DFT results

- CaMnF4 (P4/nbm): r2SCAN+U maximum sphere-projected spin moment 4.23 Bohr magnetons